Calculated properties

With revTPSS, we obtain for YSc₄N₅ [R-3m] (remark: doubtful: it includes the strain energy of another functional's geometry) a formation energy from the elements of -1.93 eV per atom.
With PBEsol, we obtain for Na3As [P63/mmc] (remark: without LO-TO splitting) a highest optical phonon frequency at Γ of 214 cm-1.
Calculations on Bi₃AlO₆ [R3] (biaxially strained by +3% in the (0001) plane) with PBE yield an E(ε) − E(0) of 15.21 meV atom⁻¹ and an average of the two in-plane principal stresses (tension taken as positive) of 5.704 GPa.
With TPSS, we obtain for In₃AlN₄ [Cm] (biaxially strained by +1.5% in the (001) plane) (remark: doubtful: the gap is so narrow that the bands may be inverted) a hole effective mass (harmonic mean over directions) of 0.126 m0.
With MS2, we obtain for AlPb₂NbO₆ [Pmm2] (lattice parameters set to ScPb₂NbO₆ values) (remark: doubtful) a hole effective mass (harmonic mean over directions) of 0.681 m0.
Calculations on SrPt2 [Fd-3m] with r²SCAN yield a V/N of 20.0 Å^3/atom.
Calculations on AlBNP [P-6m2] (biaxially strained by +1.5% in the (0001) plane) with HSE06@PBE yield a theoretical direct band gap of 1.575 eV.
With WC, we obtain for ScInGaN3 [Imm2] an effective mass of electrons of 0.20 m0.
Calculations on Cd₅S₃SeTe [Imm2] with PBEsol yield a theoretical bandgap of 0.44 eV.
Calculations on Ge2SiN4 [R3m] (+1.5% biaxial strain in the (0001) plane, other dimensions held) with PBE+D3 yield an effective mass of electrons of 0.38 m0.
Calculations on CuAlCr2S6 [R3] with MACE-MPA-0 (machine-learned potential) yield a C44 of 5.79 GPa.
Calculations on BaSrZr₂O₆ [P4/mmm] (33% unlike-species pairs, P4/mmm ordering) with rigid-ion Morse (force field) yield a V/N of 14.6 Å^3/atom.
With PET-MAD-S 1.6 (machine-learned potential), we obtain for W₂MoO₉ [Cmmm] (biaxially strained by -2% in the (001) plane) an E(ε) − E(0) of 17.96 meV atom⁻¹ and an average of the two in-plane principal stresses (tension taken as positive) of -9.916 GPa.
With PBEsol, we obtain for TiV₂ [Fd-3m] (under uniaxial strain of +0.75% in the [111] direction) a V/N of 14.4 Å^3/atom.
Calculations on Ga3P2As [Imm2] (+1.2% uniaxial strain along [001]) with PBE yield an effective mass of electrons of 0.07 m0.
Calculations on BaSnBr₄ [P4/nmm] (lattice parameters set to PbSnBr₄ values) with rVV10 yield a hole effective mass (harmonic mean over directions) of 0.952 m0.
Calculations on NaMgP [P6₃mc] (biaxially strained by +0.75% in the (0001) plane) with LDA yield an E(ε) − E(0) of 0.906 meV atom⁻¹ and an average of the two in-plane principal stresses (tension taken as positive) of 0.967 GPa.
With PBE, we obtain for D0a TaNi₃ (under uniaxial strain of -3.6% in the [010] direction) a density of states within about 0.2 eV of the Fermi energy of 0.592 states/eV per atom, an E(ε) − E(0) of 17.19 meV atom⁻¹ and a longitudinal stress in uniaxial tension (+) or compression (−) of -12.89 GPa.
With PBE, we obtain for CuSiN₂ [Pna2₁] (at 2.5 GPa) a V/N of 10.2 Å^3/atom.
With SCAN, we obtain for Ru₃Pt [Imm2] (+2.25% biaxial strain in (001), no Poisson relaxation) a theoretical bandgap of 0.00 eV.
Calculations on Fe₂CoPt₂Ir₃ [Pmm2] (-3% biaxial strain in (010), no Poisson relaxation) with CHGNet 0.3.0 (machine-learned potential) yield an E(ε) − E(0) of 31.30 meV atom⁻¹ and an average of the two in-plane principal stresses (tension taken as positive) of -13.61 GPa.
Calculations on Ta₉Co₂S₆ [P-62m] (biaxially strained by +1.5% in the (0001) plane) with WC yield a density of states within about 0.4 eV of the Fermi energy of 0.494 states/eV per atom.
With PBE+D3(BJ), we obtain for Al₂SeS [P-6m2] (+2.4% biaxial strain in (0001), no Poisson relaxation) an E(ε) − E(0) of 9.905 meV atom⁻¹ and an average of the two in-plane principal stresses (tension taken as positive) of 2.802 GPa.
With MS2, we obtain for B2 MgSc (under uniaxial strain of -0.8% in the [110] direction) a density of states within about 0.2 eV of the Fermi energy of 1.049 states/eV per atom and a mean carrier speed at the Fermi energy of 3.662 10⁵ m/s.
With RPBE, we obtain for Ta₃VC₄ [C2/m] (C2/m ordering) (remark: doubtful: it includes the strain energy of another functional's geometry) a relative energy vs. P21/m ordering of -3.752 meV atom⁻¹.
With PBEsol, we obtain for Ir₂PtNi [P3m1] a formation energy from the elements of 0.07 eV per atom.
Calculations on a sheet of BN (+1.5% biaxial strain in its plane) with PBEsol yield a theoretical bandgap of 4.53 eV.
Calculations on cubic antiperovskite Na₃OI (biaxially strained by +1.2% in the (001) plane) with SevenNet-0 (machine-learned potential) yield a V/N of 21.5 Å^3/atom.
Calculations on WMoN₂ [P-3m1] with PBEsol (remark: without LO-TO splitting) yield a highest optical phonon frequency at Γ of 629 cm-1.
Calculations on WGePbO₆ [P2] (at 0.5 GPa) with PBEsol yield a V/N of 19.4 Å^3/atom.
Calculations on NbWTe4 [P-6m2] (+3.6% uniaxial strain along [1-100]) with LDA yield a density of states within about 0.2 eV of the Fermi energy of 0.550 states/eV per atom.
With r²SCAN, we obtain for Hf₄N₃ [I4/mmm] (biaxially strained by -0.5% in the (001) plane) a V/N of 13.1 Å^3/atom.